| Crystal | Space group | Theory | per-atom electron population of the occupied C(2p) states | VBM-referenced center of mass of the occupied C 2p partial DOS [eV] | per-atom electron population of the occupied H(1s) states | VBM-referenced center of mass of the occupied H 1s partial DOS [eV] | per-atom electron population of the occupied O(2p) states | VBM-referenced center of mass of the occupied O 2p partial DOS [eV] |
|---|---|---|---|---|---|---|---|---|
| C19H14FN3O3 | P-1 | r2SCAN+rVV10 | 2.7 | -4.81 | 0.7 | -5.56 | 4.2 | -3.91 |